Crystal & Space group & System & experiment & Method & Result \\
\hline
cesium vanadium molybdenum chloride (CsVMoCl₆) & P3m1 & - & - & r2SCAN+U+rVV10 & maximum local magnetic moment 2.41 μ_B; saturation magnetisation μ_0M_s 0.00 T; energy of the lowest non-ferromagnetic order relative to the ferromagnetic state -154 meV per magnetic atom \\
scheelite ThGeO₄ & - & - & - & PBE & theoretical Eg^dir 3.95 eV \\
Nb-V-Sn compound Nb₅VSn₂ & P4̄m2 & spin-paired calculation & - & PBE & shear modulus G 22 GPa; E-modulus 64 GPa \\
Ca-La-Al compound CaLaAl₄ & F4̄3m & - & - & r2SCAN & net spin moment 0.00 μ_B/atom \\
Rh-Nb-In compound Rh₂NbIn & Fm3̄m & - & - & PBE & atomic volume 16.6 Å³ per atom \\
sodium gold germanide (Na₂Au₂Ge) & Fdd2 & - & - & r2SCAN & formation energy -0.34 eV per atom \\
In(OH)3 & Cc & - & In(OH)3 (Im-3): formation enthalpy = -895 kJ/mol, or -1.33 eV/atom (298 K) & PBEsol & formation energy -1.30 eV per atom \\
yttrium thorium boride (YThB₄) & P6/mmm & - & - & r2SCAN & formation energy -0.56 eV per atom \\
sodium ruthenium oxide (NaRuO₃) & R3̄c & - & - & r2SCAN & ρ 5.31 g/cm^3; decomposition energy (negative if stable) 40 meV per atom; atomization energy per atom 4.55 eV per atom \\
NiAs-type FeSb & P6₃/mmc & - & - & r2SCAN & maximum local magnetic moment 2.52 μ_B; saturation magnetisation μ_0M_s 0.00 T; absolute value of the spin polarization at EF 0.0 %; energy of the lowest non-ferromagnetic order relative to the ferromagnetic state -135 meV per magnetic atom \\
Si-II & - & - & - & PBE & formation energy 0.29 eV per atom \\
lithium lanthanum nickel oxide (LiLa₂NiO₆) & R3̄ & - & - & r2SCAN+U & net spin moment 0.10 μ_B/atom \\
BaMn2SiP & I4mm & - & - & r2SCAN & ρ 4.78 g/cm^3; decomposition energy (negative if stable) 82 meV per atom; atomization energy per atom 3.99 eV per atom; DOS(EF) 0.18 per eV per atom \\
Sc₃Ru₃PS₂ & P6̄2m & - & - & PBE & net spin moment 0.00 μ_B/atom \\
CsLa2Br5 & I4/mcm & - & - & r2SCAN+rVV10 & net spin moment 0.00 μ_B/atom \\
Mg₈O₇(OH)₂ & P1̄ & - & - & r2SCAN+rVV10 & shear modulus G 87 GPa; E-modulus 215 GPa \\